Simulation summary

| Crystal | Symmetry | Case | Method | Remark | Result | measured |
|---|---|---|---|---|---|---|
| TiTaPt$_{2}$AlCu$_{3}$ | Pmm2 | ε$_{biax}$ = -1% in the (001) plane | EAM (force field) | doubtful: it relaxed to a cell whose proportions differ from the given one's by over 8% | E(ε) − E(0) 1.229 meV per atom; half-trace of the in-plane stress tensor (compression negative) -1.415 GPa | - |
| Zr3TaC2N2 | R-3m | - | GGA-PBEsol | - | near-Fermi-level density of states (DOS, window half-width ≈ 0.2 eV) 0.293 states/eV per atom | - |
| CuSi$_{2}$ | Fm-3m | - | r²SCAN | - | density ρ 4.495 g/cm³; nearest-neighbor distance averaged over all atoms 2.431 Å; unit-cell parameter a 5.613 Å; average distance from the Cu site to its 8 nearest neighbors 2.431 Å | - |
| MnP-type tungsten monophosphide | - | - | HSE06 | - | bulk elastic modulus 249 GPa | - |
| BaSrCa$_{4}$P$_{2}$As$_{2}$ | I4mm | in the BaSrCa$_{4}$P$_{2}$Sb$_{2}$ lattice | HSE06 | - | nearest-neighbor distance averaged over all atoms 2.871 Å; average distance from the As site to its 4 nearest neighbors 3.093 Å | - |
| TlGaSSe | P6$_{3}$mc | uniaxial [11-20] strain of +2.4% | rev-vdW-DF2 | - | atomic volume 26.5 Å^3/atom | - |
| AlSBr | P2$_{1}$/m | - | GW (G₀W₀@r2SCAN) | - | calculated bandgap energy 5.61 eV | - |
| RbTlCu4Cl4I2 | Pm | - | PET-MAD-S 1.6 (machine-learned potential) | - | atomic volume 26.6 Å^3/atom | - |
| VWMoSe6 | P3m1 | on the lattice of NbWMoSe6 | r²SCAN | - | near-Fermi-level density of states (DOS, window half-width ≈ 0.2 eV) 0.090 states/eV per atom; spin polarization ratio near the Fermi energy 5.58 %; largest on-site spin moment 1.139 μB | - |
| Mg$_{2}$CoAl | P6$_{3}$/mmc | - | HSE06 | - | formation energy 0.10 eV per atom | - |
| molybdenum hemicarbide | Pbcn | ε$_{biax}$ = +1% in the (100) plane | HSE06 | - | atomic volume 12.3 Å^3/atom | - |
| Ag$_{2}$UO$_{4}$ | Cmmm | - | r²SCAN | - | formation energy -1.83 eV per atom | - |
| monoclinic C12H8AgN5O3 | C2, #5 | at p = 3 GPa | DD-r2SCANH | - | calculated E$_{g}$^dir 4.528 eV | - |
| andalusite (Al$_{2}$SiO$_{5}$) | - | - | r²SCAN | - | calculated bandgap energy 5.66 eV | band gap = 9.2 eV (andalusite, 300 K, normal-incidence specular reflectance) |
| 6H-carborundum | - | P63mc starting geometry (form 2) | r²SCAN | - | formation energy -0.36 eV per atom | formation enthalpy = -65.2 kJ/mol, or -0.338 eV/atom (6H, 298 K) |
| In4GaSb5 | I-4 | - | LDA | - | atomic volume 32.5 Å^3/atom | - |
| cadmium diarsenide | I4$_{1}$22 | ε$_{biax}$ = +1.6% in the (100) plane | GLLB-SC | - | electron band mass 0.20 m₀ | unstrained CdAs2 (I4122): electron mass = 0.2 m_e |
| In$_{2}$Al$_{4}$As$_{3}$P$_{3}$ | P3m1 | ε$_{biax}$ = -0.75% in the (0001) plane | revPBE0 | - | calculated E$_{g}$^dir 2.636 eV | - |
| Nb3WSi2C6 | P3m1 | +3% shear strain between [11-20] and [0001] | GGA-PBEsol | doubtful: the average over energy may be far from the value at the Fermi level itself, and can even change the other way | near-Fermi-level density of states (DOS, window half-width ≈ 0.4 eV) 0.446 states/eV per atom | - |
| Co$_{2}$S | Cmcm | P = 2 GPa | rev-vdW-DF2 | - | near-Fermi-level density of states (DOS, window half-width ≈ 0.2 eV) 1.016 states/eV per atom | - |
| CoPtAl$_{6}$ | P-6m2 | - | LDA | - | atomic volume 14.4 Å^3/atom | - |
| C$_{10}$H$_{10}$Cl$_{4}$N$_{2}$Pt | C2/m | P = 3 GPa | rVV10 | doubtful | hole effective mass m$_{h}$* harmonically averaged over directions 3.944 m₀ | - |
| LaPtGe$_{2}$Si | I4mm | - | AM05 | - | near-Fermi-level density of states (DOS, window half-width ≈ 0.2 eV) 0.270 states/eV per atom | - |
| Ni2Pd2Au3In2 | P1 | P1 order | r²SCAN | - | near-Fermi-level density of states (DOS, window half-width ≈ 0.4 eV) 0.490 states/eV per atom; ΔE relative to the Cm configuration -11.39 meV per atom | - |